Computed values

Within r2SCAN, Ca$_{11}$Al$_{14}$O$_{32}$ [C2] is found to have a formation energy from the elements of -3.30 eV/atom. Ba5Ti4MoO15 [Cmmm] was studied in r2SCAN, where its formation energy from the elements equals -3.25 eV/atom. Within r2SCAN, Pb2UO2(PO4)2 [P-1] is found to have a formation energy from the elements of -2.48 eV/atom. CaGe$_{3}$Se$_{4}$ [Pm] was studied in r2SCAN+rVV10, where its formation energy from the elements equals -0.70 eV/atom. Within r2SCAN+rVV10, CuTa$_{4}$S$_{8}$ [P$\bar{1}$] is found to have a formation energy from the elements of -1.16 eV/atom. Ni$_{2}$FeO$_{2}$(BO$_{3}$) [Pbam] was studied in r2SCAN+U, where its formation energy from the elements equals -1.80 eV/atom. A random alloy of Ru0.25Ir0.75O2 [P42/mnm] was studied in r2SCAN, where its formation energy from the elements equals -1.02 eV/atom. A randomly substituted solid solution of Ni$_{0.267}$V$_{0.733}$B [Cmcm] was studied in r2SCAN, where its formation energy from the elements equals -0.65 eV/atom. A randomly substituted solid solution of LaCuPdSi$_{2}$ [I4/mmm] was studied in r2SCAN, where its formation energy from the elements equals -0.79 eV/atom. Cd$_{2}$SnGeP$_{4}$ [I$\bar{4}$] was studied in r2SCAN, where its formation energy from the elements equals -0.17 eV/atom. Within r2SCAN, a randomly substituted solid solution of Ti$_{0.25}$Ru$_{0.75}$ [P6$_{3}$/mmc] is found to have a formation energy from the elements of -0.19 eV/atom. A randomly substituted solid solution of Rh$_{0.367}$Pb$_{0.633}$Se [Fm$\bar{3}$m] was studied in r2SCAN+rVV10 (remark: The cell didn't keep the structure that is given, since its atoms moved up to 1.2 Å from their sites and it was strained by 4%, so its values are those of a distorted form), where its formation energy from the elements equals -0.41 eV/atom. A random alloy of SrZr0.5Hf0.5O3 [Pnma] was studied in r2SCAN, where its formation energy from the elements equals -3.62 eV/atom. A randomly substituted solid solution of SrCuS$_{0.5}$Te$_{0.5}$F [P4/nmm] was studied in r2SCAN (remark: The cell didn't keep the structure that is given, since its atoms moved up to 1.4 Å from their sites, so its values are those of a distorted form), where its formation energy from the elements equals -2.20 eV/atom. A randomly substituted solid solution of Y$_{0.125}$Gd$_{0.875}$VO$_{3}$ [Pnma] was studied in r2SCAN+U, where its formation energy from the elements equals -3.24 eV/atom. Within r2SCAN+U, a randomly substituted solid solution of FeInO$_{3}$ [R$\bar{3}$c] is found to have a formation energy from the elements of -1.77 eV/atom.